First-principles data

BEEF-vdW predicts that the (10-10) face of hexagonal ScPd<sub>2</sub>Ga intermetallic (P6<sub>3</sub>/mmc, #194) (11.1 Å film) has a workfunction of 3.98 eV.
PBEsol gives the (11-20) face of rhombohedral Ti<sub>2</sub>NAs (R3m, #160) (7.8 Å film) a workfunction of 4.07 eV.
r2SCAN predicts that a (001) thin film of Au<sub>3</sub>Ag<sub>4</sub> intermetallic (about 12 Å thick, with Pd for the outermost Ag) has a workfunction of 4.83 eV.
BEEF-vdW predicts that the (100) face of tetragonal Zn<sub>2</sub>InAl<sub>2</sub> intermetallic (I4/mmm, #139) (4.0 Å film) has a workfunction of 4.39 eV.